Computed values

We ran r²SCAN on Re4HfYb (space group P-3m1) and found that its net magnetic moment μ is 0.00 μB per atom.
We ran r²SCAN on Na2Tl5 (space group P4/mbm) and found that its ΔEf is -0.05 eV atom⁻¹.